First-principles data

HSE06+D3 run on GaBrI2 in P-1, at 4 GPa finished: unit-cell edge length a = 6.620 Å, b = 6.845 Å, unit-cell parameter c = 7.430 Å, mass density = 5.359 g cm⁻³, average nearest-neighbor distance = 2.404 Å, shortest Br–neighbor distance in the first coordination shell = 2.280 Å
PBEsol run on BaSi2 in P4332, +2.4% biaxial strain in the (001) plane, other dimensions held finished: minimum optical phonon frequency ω_min at the Γ point (imaginary modes negative) = 51.35 1/cm